Simulation summary

Q: What does r²SCAN give for a P atom occupying a Si lattice site (site 3 of 8) in ordered Ge0.125Si0.875 (P-4m2, #115) (7.14% P)?
A: The a is 3.876 Å, the lattice parameter c is 21.52 Å, the average nearest-neighbor distance at the 4-coordinate dopant site is 2.300 Å and the ΔV/V (per-atom volumes) is -1.189 %.

Q: What does SevenNet-0 (machine-learned potential) give for a neutral Pt-on-Y antisite in YPtAuIn (F-43m, #216) (32-atom cell, from the pure elements)?
A: The energy of formation is 2.4 eV.

Q: What does DFT-LDA give for Hg substituting for Al in Zr3AlC2 MAX phase (P63/mmc) (1 in 6)?
A: The electronic DOS in a window of about ±0.4 eV centered on the Fermi energy is 0.356 states/eV per atom.

Task: estimate the r²SCAN result for a neutral O-site vacancy (site 2 of 3) in huntite-type LaFe3B4O12 (40-atom cell, from the pure elements) (remark: not the ground state; doubtful).
Answer: energy of formation 4.5 eV

Q: What does HSE give for a neutral Ta-on-Sn antisite in Ta6CoSn2 (P31m, #157) (27-atom cell)?
A: The electronic DOS in a window of about ±0.4 eV centered on the Fermi energy is 0.487 states/eV per atom.

Q: What does r²SCAN give for a neutral H interstitial in Sr2InAs2 (Cc) (30-atom cell)?
A: The electronic DOS in a window of about ±0.4 eV centered on the Fermi energy is 0.163 states/eV per atom.

Q: What does r²SCAN give for a P atom occupying a S lattice site in Ag3VSSe3 (R3m, #160) (1 in 4) (remark: doubtful)?
A: The substitutional energy is 1.5 eV.

Task: estimate the SCAN+rVV10 result for an Au atom occupying a Sn lattice site in columbite-type tin(IV) oxide (25% Au).
Answer: total spin magnetic moment of the cell 1 μB and largest on-site spin moment 0.405 μB

Q: What does GGA-PBEsol give for a (110)-oriented surface of LaYAuZn (P4mm, #99) (10.2 Å film)?
A: The electronic DOS in a window of about ±0.2 eV centered on the Fermi energy is 0.937 states/eV per atom.

Task: estimate the HSE result for the (001) surface of HfB (Cmcm) (6.4 Å film).
Answer: electronic DOS in a window of about ±0.2 eV centered on the Fermi energy 0.366 states/eV per atom

Task: estimate the r²SCAN result for a neutral Fe-on-Ni antisite (next to 2 Fe, 2 Ga and 8 Ni) in FeNi6Ga (P4/mmm, #123) (32-atom cell).
Answer: electronic DOS in a window of about ±0.4 eV centered on the Fermi energy 0.565 states/eV per atom, spin polarization P close to the Fermi level -47.31 %, total spin magnetic moment of the cell 27.71 μB and largest on-site spin moment 3.212 μB

Q: What does GGA-PBEsol give for a (100)-oriented surface of Ba3Sn2 (P43212, #96) (9.8 Å film)?
A: The work function is 2.7 eV.

Q: What does r²SCAN give for CaCoTeO6 (P312, #149)?
A: The a is 5.001 Å and the lattice parameter c is 5.066 Å.

Task: estimate the r2SCAN-L result for HfZrIr2Ni2 (Pm, #6) (remark: doubtful: it includes the strain energy of another functional's geometry).
Answer: enthalpy of mixing ΔH_mix from the Cmcm end members HfIrNi and ZrIrNi 1.071 meV/atom

Task: estimate the GGA-PBEsol result for a (0001)-oriented surface of Pd2TeSe6 (P-31m, #162) (19.4 Å film).
Answer: average distance from each atom to its closest neighbor 2.573 Å, distance between the top and bottom atomic planes of the slab 17.16 Å and minimum distance between any two atoms 2.529 Å

Q: What does GGA-PBEsol give for a neutral P-on-Ga antisite (site 2 of 6) in Ga3PAs2 (P3m1, #156) (36-atom cell, from the pure elements) (remark: doubtful)?
A: The energy of formation is 2.5 eV.